Calculated properties

ScZrV2P2 [I4mm] / WC / DOS within ~0.2 eV of E<sub>F</sub> 0.417 states/eV per atom
trigonal Bi<sub>2</sub>CoO<sub>6</sub> [P-31m, #162] / SevenNet-l3i5 (machine-learned potential) / minimum optical phonon frequency ω<sub>min</sub> at the Γ point (imaginary modes negative) 37.94 cm^-1
Pt2P3N [P21] / GGA-PBEsol / minimum optical phonon frequency ω<sub>min</sub> at the Γ point (imaginary modes negative) 114.7 cm^-1
V4AuC2P [P-6m2] / r2SCAN meta-GGA / computed band-gap energy 0.00 eV
tetragonal Sn<sub>2</sub>ScMg [P4/mmm, #123] / HISS / minimum optical phonon frequency ω<sub>min</sub> at the Γ point (imaginary modes negative) 100.2 cm^-1
tetragonal Rh<sub>2</sub>BaGeAs [I4mm, #107], -1.5% biaxial strain in the (001) plane / PBEsol+DMFT / computed band-gap energy 0.00 eV
orthorhombic HgCdMg<sub>2</sub>S<sub>2</sub>Se<sub>2</sub> [Pmm2, #25], +3% biaxial strain in the (010) plane, other dimensions held / HSE06 hybrid DFT / computed E<sub>g</sub>^dir 1.915 eV
Mo2C [Pnnm] / r2SCAN meta-GGA / density 9.108 g cm⁻³ / mean nearest-neighbour (NN) spacing 2.101 Å / a 4.695 Å / b 5.244 Å / cell length c 3.020 Å / avg. NN distance at the Mo site (3 neighbors) 2.112 Å [experimental value: Mo2C (hexagonal close-packed L'3, P63/mmc): density 9.18 g/cm³ (293 K, experimental)]
trigonal Ni<sub>3</sub>IrRu<sub>5</sub> [P31m, #157] / GGA-PBEsol / bulk modulus 298 GPa
cubic InRuBa<sub>2</sub>O<sub>6</sub> [Fm-3m, #225], +1.5% biaxial strain in the (111) plane / HSE06 hybrid DFT (remark: not the ground state) / computed band-gap energy 2.41 eV
monoclinic Ni<sub>5</sub>Ge [C2/m, #12] / GGA-PBEsol / DOS within ~0.2 eV of E<sub>F</sub> 1.315 states/eV per atom / spin polarisation near the Fermi level -22.02 % / G<sub>H</sub> 76.33 GPa / isotropic Young's modulus in the Voigt–Reuss–Hill (VRH) scheme 205.5 GPa / maximum local spin moment 0.172 Bohr magnetons / ν<sub>VRH</sub> 0.346
tetragonal NiIrCaSi<sub>2</sub> [I-4m2, #119] / vdW-DF2 (remark: without LO-TO splitting) / highest Γ-point phonon frequency 354 cm^-1